Simulation summary

O vacancy plus added SH near the interface between amorphous SiO2 and the amorphous InGaZnO4 beneath it, d_int = 1.3 Å (in a-InGaZnO4, from interface #1) / HSE06 hybrid DFT (remark: one site in one model; the passivant doesn't stay bonded at the defect) / M_tot (spin) for charge state +5: 0.00 Bohr magnetons
oxygen interstitial close to the amorphous HfO2/amorphous In3GaZn2O8 interface, amorphous HfO2 side of interface 2, depth 0.8 Å, bound to 3 Hf and 1 Zn in the 0 charge state, 3 Hf and 1 Zn in the -2 state / HSE06 hybrid DFT (remark: one site in one model) / M_tot (spin) for charge state 0: 0.00 Bohr magnetons / shortest bond length of the O atom, to Zn, charge state 0: 1.975 Å / intrinsic atomic orbital (IAO) partial charge of O in charge state 0: -0.93 e
V_N carrying 2 extra F atoms near the SiO2 interface with the polar faces of Al0.25Ga0.75N, in Al0.25Ga0.75N, 1.3 Å from the metal-polar Al0.25Ga0.75N(0001)/SiO2 interface (no. 1) / HSE06 hybrid DFT (remark: one site in one model) / M_tot (spin) for charge state 0: 1 Bohr magnetons / largest local magnetic moment by Hirshfeld analysis, on Ga, charge state 0: 0.54 Bohr magnetons
a regular Ge-Ge bond with added 2 H near the interface of nitrided GeO2 on Ge(001), 1.1 Å into the Ge from interface 2 / HSE06 hybrid DFT (remark: one site in one model; the passivant doesn't stay bonded at the defect; its depth differs with its charge) / M_tot (spin) for charge state +2: 0.00 Bohr magnetons
N_O defect near the interface between amorphous Al2O3 and the amorphous InGaZn4O7 beneath it, site in the amorphous InGaZn4O7 film, 2.2 Å off interface 1, CN = 4 (Zn) / HSE06 hybrid DFT (remark: one site in one model) / M_tot (spin) for charge state -1: 0.00 Bohr magnetons / shortest bond length of the N atom, to Zn, charge state -1: 1.875 Å / intrinsic atomic orbital (IAO) partial charge of N in charge state -1: -1.84 e
interstitial H near the interface of ZrO2/SiO2 on Si(001), 1.0 Å into the amorphous ZrO2 from interface 3, the second interface of SiO2 with ZrO2, bonded to 1 O at charge +1, bonded to 2 Zr at charge -1 / HSE06 hybrid DFT (remark: one site in one model) / M_tot (spin) for charge state +1: 0.00 Bohr magnetons / shortest bond length of the H atom, to O, charge state +1: 0.996 Å / intrinsic atomic orbital (IAO) partial charge of H in charge state +1: 0.36 e
interstitial H near the interface of monoclinic ZrO2(001) on amorphous SiO2, 6.8 Å into the amorphous SiO2 from interface 2, bonded to 1 O at charge +1, bonded to 1 Si at charge -1 / HSE06 hybrid DFT (remark: one site in one model) / M_tot (spin) for charge state -1: 0.00 Bohr magnetons / shortest bond length of the H atom, to Si, charge state -1: 1.494 Å / intrinsic atomic orbital (IAO) partial charge of H in charge state -1: -0.23 e
free-standing 2H-MoS2 monolayer with an Re interstitial inside the layer / HSE06 hybrid DFT (remark: the same atoms are lower as another defect; such sites, shapes and spins missed their lab check) / net spin polarization N_↑ − N_↓ in the -1 charge state: 2 Bohr magnetons / minimum Re–S distance for defect charge -1: 2.23 Å / q_Bader(Re), charge state -1: 0.64 e
Ga on Si's site near the interface of Si3N4 on the polar faces of GaN, 4.0 Å into the amorphous Si3N4 from interface 1, the Ga face, (0001), of GaN against Si3N4, at a site bonded to 4 N / HSE06 hybrid DFT (remark: one site in one model; its rebonding leaves an atom further out short of a bond) / M_tot (spin) for charge state +1: 0.00 Bohr magnetons / shortest bond length of the Ga atom, to N, charge state +1: 1.822 Å / intrinsic atomic orbital (IAO) partial charge of Ga in charge state +1: 0.88 e
O interstitial defect in the vicinity of the orthorhombic Hf0.5Zr0.5O2(100)/a-Al2O3 interface, 4.4 Å inside a-Al2O3 from interface 1, Al coordination number 3 (q = 0) and 3 (q = -2) / HSE06 hybrid DFT (remark: one site in one model; a charge may be bound only by the small cell; its depth differs with its charge) / M_tot (spin) for charge state -1: 1 Bohr magnetons / shortest bond length of the O atom, to Al, charge state -1: 1.744 Å / intrinsic atomic orbital (IAO) partial charge of O in charge state -1: -0.91 e / largest local magnetic moment by Hirshfeld analysis, on O, charge state -1: 0.54 Bohr magnetons
O at an interstitial site near the interface between (11-20)-oriented 4H-SiC and its SiO2 overlayer, 1.7 Å into the 4H-SiC from interface 2, bonded to 3 Si at charge +2, bonded to 1 C + 1 Si at charge -2 / HSE06 hybrid DFT (remark: one site in one model) / M_tot (spin) for charge state 0: 0.00 Bohr magnetons / shortest bond length of the O atom, to C, charge state 0: 1.412 Å / intrinsic atomic orbital (IAO) partial charge of O in charge state 0: -0.64 e
one O atom on suspended monolayer hexagonal BN with a tetravacancy of one N and its three bonded neighbours, at the energetically deepest site / HSE06-D3(BJ) on r2SCAN+rVV10 geometries (remark: bonds of the sheet break open) / total magnetic moment: 2 Bohr magnetons / size of the largest atomic magnetic moment antiparallel to the main moment, integrated over its PAW sphere: 0.40 Bohr magnetons / largest site-projected magnetic moment, absolute value within its PAW sphere: 0.48 Bohr magnetons / calculated zone-center energy gap in a periodic sheet of 68 atoms: 0.82 eV
oxygen interstitial close to the amorphous HfO2/amorphous InGaZn4O7 interface, depth 1.6 Å in amorphous HfO2 measured from interface 2, 1 O bonds in the +2 charge state, 1 Hf + 1 In + 2 Zn bonds in the -2 charge state / HSE06 hybrid DFT (remark: one site in one model; its depth differs with its charge) / M_tot (spin) for charge state +1: 1 Bohr magnetons / length of the shortest bond formed by the O atom, with O, in the +1 charge state: 1.307 Å / intrinsic atomic orbital (IAO) partial charge of O in charge state +1: -0.18 e / largest local magnetic moment by Hirshfeld analysis, on O, charge state +1: 0.55 Bohr magnetons
V_O–Cl pair near the orthorhombic HfO2(100)/amorphous SiO2 heterointerface, within orthorhombic-phase HfO2 at a distance of 0.3 Å from interface 1 / HSE06 hybrid DFT (remark: one site in one model) / M_tot (spin) for charge state 0: 1 Bohr magnetons / shortest bond length of the Cl atom, to Hf, charge state 0: 2.456 Å / intrinsic atomic orbital (IAO) partial charge of Cl in charge state 0: -0.23 e / largest local magnetic moment by Hirshfeld analysis, on Si, charge state 0: 0.56 Bohr magnetons
interstitial H close to the interface of HfO2 on the In-terminated (001) surface of InP, 0.5 Å into the amorphous HfO2 from interface 2, the lower cation-terminated (001) face of InP against HfO2, bonded to 1 H at charge +1, bonded to 1 Hf + 1 In at charge -1 / HSE06 hybrid DFT (remark: one site in one model) / M_tot (spin) for charge state -1: 0.00 Bohr magnetons / shortest bond length of the H atom, to In, charge state -1: 1.771 Å / intrinsic atomic orbital (IAO) partial charge of H in charge state -1: -0.22 e
near-interface H_i at the GaAs(110)/HfO2 interface, 5.4 Å into the amorphous HfO2 from interface 1, the upper (110) face of GaAs against HfO2, bonded to 1 O at charge +1, bonded to 2 Hf at charge -1 / HSE06 hybrid DFT (remark: one site in one model) / M_tot (spin) for charge state +1: 0.00 Bohr magnetons / shortest bond length of the H atom, to O, charge state +1: 0.974 Å / intrinsic atomic orbital (IAO) partial charge of H in charge state +1: 0.37 e
interstitial H near the interface of SiO2 on Si(001) (model 2), 1.2 Å into the Si from interface 1, bonded to 2 Si at charge +1, bonded to 1 O at charge -1 / HSE06 hybrid DFT (remark: one site in one model) / M_tot (spin) for charge state +1: 0.00 Bohr magnetons / shortest bond length of the H atom, to Si, charge state +1: 1.638 Å / intrinsic atomic orbital (IAO) partial charge of H in charge state +1: -0.12 e
Ga vacancy near the interface of Al2O3 on the Ga-terminated surface of GaAs(001), distance into GaAs from interface 1 of 6.1 Å, interface 1 being the upper (001) face of GaAs with cation termination, against Al2O3, neighbours 4 As / HSE06 hybrid DFT (remark: one site in one model; a broken-symmetry spin state) / M_tot (spin) for charge state -1: 0.00 Bohr magnetons / d_min(As–As) across the vacancy, q = -1: 3.72 Å / largest local magnetic moment by Hirshfeld analysis, on As, charge state -1: -0.43 Bohr magnetons
V_O–F pair near the orthorhombic Hf0.5Zr0.5O2(100)/amorphous SiO2 heterointerface, d_int = 5.7 Å (in a-SiO2, from interface #1) / HSE06 hybrid DFT (remark: one site in one model) / M_tot (spin) for charge state -1: 0.00 Bohr magnetons / shortest bond length of the F atom, to Si, charge state -1: 1.676 Å / intrinsic atomic orbital (IAO) partial charge of F in charge state -1: -0.60 e
O at an interstitial site near the interface between (0001)-oriented 4H-SiC and its Al2O3 overlayer, d = 5.0 Å into 4H-SiC, interface 2, 4H-SiC (000-1) (C face)/Al2O3, q = +2: bonded to 1 C + 2 Si, q = -2: bonded to 3 Si / HSE06 hybrid DFT (remark: one site in one model; involves a charge that breaks a bond of the interface's own) / M_tot (spin) for charge state -1: 1 Bohr magnetons / shortest bond length of the O atom, to C, charge state -1: 1.389 Å / intrinsic atomic orbital (IAO) partial charge of O in charge state -1: -0.65 e / largest local magnetic moment by Hirshfeld analysis, on C, charge state -1: 0.56 Bohr magnetons
interstitial H near the interface of Al2O3 on Si(001), 0.1 Å into the Si from interface 1, the upper (001) face of Si against Al2O3, bonded to 1 O at charge +1, bonded to 1 Si at charge -1 / HSE06 hybrid DFT (remark: one site in one model) / M_tot (spin) for charge state 0: 1 Bohr magnetons / shortest bond length of the H atom, to Si, charge state 0: 1.474 Å / intrinsic atomic orbital (IAO) partial charge of H in charge state 0: -0.12 e / largest local magnetic moment by Hirshfeld analysis, on Si, charge state 0: 0.46 Bohr magnetons
P vacancy near the pseudomorphic In0.5Ga0.5As/InP(001) interface, 8.2 Å into the InP from interface 1, site bonded to 4 In / HSE06 hybrid DFT (remark: one site in one model) / M_tot (spin) for charge state 0: 1 Bohr magnetons / d_min(In–In) across the vacancy, q = 0: 3.30 Å / largest local magnetic moment by Hirshfeld analysis, on In, charge state 0: 0.24 Bohr magnetons
one Ne atom on free-standing monolayer 1H-WS2 with a vacancy of one W and three of its S neighbours (cut from the upper face), at the top-side physisorption well / r2SCAN+rVV10 (remark: the defect has reconstructed, with an atom moved to another site) / total magnetic moment: 0.00 Bohr magnetons
regular Si atom (as a self-trapping site) near the interface of HfO2/nitrided SiO2 on Si(001), d = 2.9 Å into a-SiO2 from the second SiO2–HfO2 interface (#3), 4 O nearest neighbours / HSE06 hybrid DFT (remark: one site in one model) / M_tot (spin) for charge state 0: 0.00 Bohr magnetons
near-interface O_i at the GaN(0001)/Al2O3 interface, depth 5.1 Å in a-Al2O3 from interface 2 (N-face GaN (000-1) against Al2O3), coordinated by 2 Al and 1 O at q = 0, by 3 Al at q = -2 / HSE06 hybrid DFT (remark: one site in one model) / M_tot (spin) for charge state 0: 0.00 Bohr magnetons / length of the shortest bond formed by the O atom, with O, in the 0 charge state: 1.459 Å / intrinsic atomic orbital (IAO) partial charge of O in charge state 0: -0.43 e
interstitial O near the interface of amorphous Al2O3 on amorphous InGa3Zn2O8, 0.2 Å into the amorphous Al2O3 from interface 1, bonded to 1 Ga + 1 O at charge +1, bonded to 2 Ga + 1 Zn at charge -2 / HSE06 hybrid DFT (remark: one site in one model) / M_tot (spin) for charge state 0: 0.00 Bohr magnetons / length of the shortest bond formed by the O atom, with O, in the 0 charge state: 1.453 Å / intrinsic atomic orbital (IAO) partial charge of O in charge state 0: -0.45 e
interstitial H near the interface of SiO2 on Si0.75Ge0.25(110) strained to Si, 0.3 Å into the Si0.75Ge0.25 from interface 1, bonded to 2 Si at charge +1, bonded to 1 Si at charge -1 / HSE06 hybrid DFT (remark: one site in one model) / M_tot (spin) for charge state +1: 0.00 Bohr magnetons / shortest bond length of the H atom, to Si, charge state +1: 1.619 Å / intrinsic atomic orbital (IAO) partial charge of H in charge state +1: -0.17 e
an O vacancy with added S near the interface of amorphous HfO2 on amorphous InGaZnO4, 5.7 Å into the amorphous HfO2 from interface 1 / HSE06 hybrid DFT (remark: one site in one model; the passivant doesn't stay bonded at the defect; its depth differs with its charge) / M_tot (spin) for charge state +3: 1 Bohr magnetons / shortest bond length of the S atom, to O, charge state +3: 1.609 Å / intrinsic atomic orbital (IAO) partial charge of S in charge state +3: 0.43 e / largest local magnetic moment by Hirshfeld analysis, on S, charge state +3: 0.71 Bohr magnetons
atomic silicon (one atom) on a freestanding monolayer h-BN nanosheet with a single B-site vacancy, at the top of the permeation barrier / RPBE-D3(0) on r2SCAN+rVV10 geometries / total magnetic moment: 1 Bohr magnetons